Simulation summary

Compound  Space group  System  Method  Remark  Mean electron mass [m_e]
ordered Bi2Te1.5S1.5  Cm  -  LDA  -  0.22
ordered AgAlS0.5Te1.5  P1  P1 order with 42% unlike pairs  GGA-PBEsol  -  0.14
PtTi4S10  C2/m  -  r2SCAN+rVV10  -  0.84
TiZrBaO5  C2/c  -  r²SCAN  doubtful  1.08
WMoSSe3  P21/m  at 1 GPa  r2SCAN+D3(BJ)  doubtful  0.81
K2CaSe2  P-3m1  -0.8% biaxial strain in the (10-10) plane  MS0  -  0.30
ZnCu2SiS2Se2  Fmm2  at 4 GPa  GGA-PBEsol  -  0.16
Mg2HgS2Se  R3m  -  vdW-DF-cx  -  0.13
Li3AuTe2  I4132  -  r²SCAN  -  0.41
BaSi4O9  C2  -  BLYP  -  0.71
C18H4F4N4S4  P-1  -  rVV10  doubtful  2.25
wurtz-kesterite ZnAg2SiS4  -  +1.5% uniaxial strain along [010]  GGA-PBEsol  -  0.19
COS  R3m  -  LDA  -  1.26
SnIn2GeO7  Cm  -  GGA-PBEsol  -  0.22
CB4Cl6O  R3m  -  rev-vdW-DF2  -  3.28
HfSnPt2Se8  P2/m  -  revTPSS  -  0.34
C10H10Br4N2Pt  C2/m  on the lattice of C10H10Cl4N2Pt  rVV10  -  2.28
C7H11NO5  P-1  -1% uniaxial strain along [010]  rVV10  doubtful  7.78
CH7P7O4  Pc  +2% biaxial strain in the (100) plane  HSE06+D3  -  2.43
Hf2N2Se  P63/mmc  +1.6% biaxial strain in the (0001) plane  mBJ  -  0.47
WMoS3Se  -  sheet  HSE  -  0.36
HfGa2O5  Cmcm  -  LDA  -  0.35
SnSeO  P31  +1% biaxial strain in the (0001) plane  r²SCAN  -  0.29
Zn6S2Se3Te  Pm  -  rSCAN  -  0.15